compound; system; theory; remark; Hf 4f7/2 core ionization energy (relative to the vacuum level of the surface with no adsorbate, calibrated using one experimental peak) [eV]
bare (001) surface of monoclinic HfO2; "surface Hf atom (bonded to 4 O, and to N of the adsorbate; 0.8 Å below the adsorbate-free surface's top heavy atom) beside intact adsorbed pyridine, coverage 0.95 per nm²"; HSE06 ΔSCF on r2SCAN+rVV10 geometries; "its lab check passed, but had no case like this; the surface is metastable, as it has a lower form; its calibration, in a metal, may not carry over; a bond of the surface opens; less sure for a transition metal in a compound"; 22.18